{"compound": "orthorhombic SnAuCa4N2", "space_group": "Amm2", "system": "(110) surface, 5.7 Å thick layer", "method": "DFT-LDA", "γ_surf [J/m²]": 1.1}
{"compound": "orthorhombic AgBa2", "space_group": "Pnma", "system": "(010) surface, 9.5 Å thick layer", "method": "GGA-PBEsol", "γ_surf [J/m²]": 0.5}
{"compound": "tetragonal HgBaAsF", "space_group": "P4/nmm", "system": "(100) surface, 8.9 Å thick layer", "method": "GGA-PBEsol", "γ_surf [J/m²]": 0.5}
{"compound": "U2N3", "space_group": "P-3m1", "system": "(0001) surface, 11.3 Å film", "method": "PBEsol+SOC", "γ_surf [J/m²]": 1.3}
{"compound": "W4Ir5Zn", "space_group": "P4/mmm", "system": "(101) surface, 11.0 Å film", "method": "r2SCAN+SOC", "remark": "doubtful: it includes the strain energy of another functional's geometry", "γ_surf [J/m²]": 3.3}
{"compound": "Mo2CoNi", "space_group": "I4/mmm", "system": "(100) surface, 3.7 Å film", "method": "SCAN+rVV10", "remark": "doubtful: it includes the strain energy of another functional's geometry", "γ_surf [J/m²]": 3.1}
{"compound": "orthorhombic Rh6VMg5", "space_group": "Cmmm", "system": "(010) surface, 6.5 Å thick layer", "method": "N12", "γ_surf [J/m²]": 1.6}
{"compound": "cubic Te", "space_group": "Pm-3m", "system": "(111) surface, 10.9 Å thick layer", "method": "GGA-PBEsol", "remark": "doubtful: the cells may differ in a second way, such as a distortion that only some of them made, so their differences needn't come from the stated change", "γ_surf [J/m²]": 0.3}
{"compound": "cubic ZnNaK2F6", "space_group": "Fm-3m", "system": "(110) surface, 11.7 Å thick layer", "method": "DFT-LDA", "γ_surf [J/m²]": 0.6}
{"compound": "tetragonal Sn2AuPdLa", "space_group": "P4/nmm", "system": "(100) surface, 4.6 Å thick layer", "method": "HSE", "remark": "doubtful: it includes the strain energy of another functional's geometry", "γ_surf [J/m²]": 0.9}
{"compound": "HgZn2Se2Te", "space_group": "P3m1", "system": "(11-20) surface, 6.3 Å film", "method": "HSE", "γ_surf [J/m²]": 0.2}
{"compound": "tetragonal ZnNiY2", "space_group": "P4/mmm", "system": "(110) surface, 12.1 Å thick layer", "method": "GGA-PBEsol", "γ_surf [J/m²]": 1.2}
{"compound": "trigonal Ag7Pd2", "space_group": "P-31m", "system": "(10-10) surface, 12.8 Å thick layer", "method": "GAM", "remark": "doubtful: it includes the strain energy of another functional's geometry", "γ_surf [J/m²]": 0.9}
{"compound": "hexagonal NiPo", "space_group": "P63/mmc", "system": "(10-10) surface, 10.8 Å thick layer", "method": "HSE", "remark": "doubtful: it includes the strain energy of another functional's geometry", "γ_surf [J/m²]": 0.5}
{"compound": "Zr4NiGa", "space_group": "P4/mcc", "system": "(101) surface, 8.2 Å film", "method": "r²SCAN", "γ_surf [J/m²]": 1.8}
{"compound": "trigonal Mg2K2Si2O7", "space_group": "P-31m", "system": "(10-10) surface, 8.8 Å thick layer", "method": "MACE-MPA-0 (machine-learned potential)", "γ_surf [J/m²]": 0.6}
{"compound": "tetragonal ordered Sr0.5Ca0.5O", "space_group": "P4/mmm", "system": "(110) surface, 17.4 Å thick layer", "method": "PET-MAD-S 1.6 (machine-learned potential)", "γ_surf [J/m²]": 0.6}
{"compound": "monoclinic VHfO4", "space_group": "P2/c", "system": "(010) surface, 10.2 Å thick layer", "method": "r2SCAN+D3(BJ)-ATM", "remark": "doubtful: it includes the strain energy of another functional's geometry", "γ_surf [J/m²]": 1.2}
{"compound": "orthorhombic Ga2CoZr", "space_group": "Cmcm", "system": "(010) surface, 9.4 Å thick layer", "method": "GAM", "remark": "doubtful: it includes the strain energy of another functional's geometry", "γ_surf [J/m²]": 2.0}
{"compound": "tetragonal Ir2Zr", "space_group": "I41/amd", "system": "(001) surface, 12.3 Å thick layer", "method": "PET-OMat-S (machine-learned potential)", "γ_surf [J/m²]": 2.2}
{"compound": "orthorhombic Sn4AuRb3", "space_group": "Pmmn", "system": "(001) surface, 13.1 Å thick layer", "method": "r²SCAN", "γ_surf [J/m²]": 0.4}
{"compound": "trigonal Mo4W3Nb2", "space_group": "P-3m1", "system": "(0001) surface, 16.6 Å thick layer", "method": "mBEEF", "remark": "doubtful: it includes the strain energy of another functional's geometry", "γ_surf [J/m²]": 3.4}
{"compound": "Sc4HfAl2", "space_group": "R-3m", "system": "(0001) surface, 21.8 Å film", "method": "r2SCAN+SOC", "γ_surf [J/m²]": 1.3}
{"compound": "orthorhombic AlWO4", "space_group": "Cmmm", "system": "(100) surface, 9.5 Å thick layer", "method": "GGA-PBEsol", "γ_surf [J/m²]": 2.6}